First-principles data

DFT-HSE06 predicts that orthorhombic PbZrO3 (remark: doubtful: it includes the strain energy of another functional's geometry) has a formation energy of -2.59 eV/atom.

DFT-r2SCAN gives SmSeO3Cl (No. 62) a net magnetic moment of 0.83 μB/atom.

DFT-PBEsol predicts that the point defect C_{N} (next to 4 Sc and 2 Y) in YSc2N3 (No. 59) (2.78% C doping) (remark: doubtful) has a net spin moment of the cell of 0.439 μB and a largest spin moment on one atom of 0.129 μB.

mBEEF gives a (100)-oriented BaRhGe3 surface (No. 107) (film thickness 11.3 Å) a density of states within about 0.2 eV of the Fermi level of 0.488 states/eV per atom.

DFT-PBEsol predicts that the (010) surface of MgHg2SSe2 (Cmc21) (7.3 Å film) has an electron affinity of 4.51 eV.

DFT-PBEsol predicts that the point defect Cu_{Ge} in A15 Mo3Ge (No. 223) (sublattice concentration 1/8) (remark: doubtful) has a substitution energy of 0.84 eV.

DFT-r2SCAN gives Sn6S2SeTe3 (No. 12) a formation energy of -0.32 eV/atom.

PET-OMAD-S (machine-learned potential) predicts that the point defect In_{Ga}[0] in famatinite-type In3GaAs4 (supercell size: 32 atoms, reference: pure elements) has a formation energy of 0.26 eV.

DFT-r2SCAN predicts that the point defect Te_{Ta} in fergusonite LuTaO4 (No. 15) (sublattice concentration 1/4) has a substitution energy of 8.35 eV.

DFT-HSE06 gives Pb2Sn2S3Se (P4mm) a formation energy of -0.46 eV/atom.

r2SCAN+SOC predicts that FeN2 (No. 58) has a net magnetic moment of 0.00 μB/atom.

DFT-HSE06 gives a (110)-oriented Ta2Pd3 surface (No. 139) (film thickness 7.9 Å) (remark: doubtful: it includes the strain energy of another functional's geometry) a surface energy of 2.25 J/m2.